{"compound": "reaction Ni(dmap)2* → Ni(dmap)* + dmap* on Al-terminated NiAl(100)", "system": "dmap: 1-dimethylamino-2-propoxide", "method": "rev-vdW-DF2", "Ni-O distance in the transition state (breaking bond) [Å]": 3.02, "magnitude of the transition state's imaginary frequency (rigid slab) [cm-1]": 102, "net Bader charge on the adsorbate in the transition state [e]": -3.15, "zero-point correction to the forward barrier [eV]": -0.02}